| formula | symmetry | system | theory | remark | E_surf [J/m^2] |
|---|---|---|---|---|---|
| WRu2Zn | Fm-3m | (110) surface, 6.4 Å film | HSE06 | doubtful: it includes the strain energy of another functional's geometry | 2.98 |
| (110)-oriented V8AlGe2 surface | C2/m | thickness t = 7.9 Å | HISS | doubtful: it includes the strain energy of another functional's geometry | 2.89 |
| (001)-oriented Ti6CoCu5 surface | C2/m | thickness t = 18.9 Å | PBEsol | - | 1.96 |
| (010)-oriented SrLa5Ag6 surface | Cmmm | thickness t = 8.0 Å | MACE-MPA-0 (machine-learned potential) | - | 0.72 |
| (10-10)-oriented CaZnSn surface | P6_3mc | thickness t = 4.0 Å | HSE06 | doubtful: it includes the strain energy of another functional's geometry | 0.91 |
| Ag2Al | C2/c | (100) surface, 3.5 Å film | EAM (force field) | - | 1.18 |
| Cu2PSe4 | I-42m | (101) surface, 4.8 Å film | r2SCAN+SOC | doubtful: it includes the strain energy of another functional's geometry | 0.24 |
| (100)-oriented RuPS surface | P2_1/c | thickness t = 16.0 Å | rSCAN | doubtful: it includes the strain energy of another functional's geometry | 1.28 |